* Hf2InN in P63/mmc, W substituting for Hf, 1 in 16: r²SCAN near-Fermi-level density of states (DOS, window half-width ≈ 0.4 eV) 0.348 states/eV per atom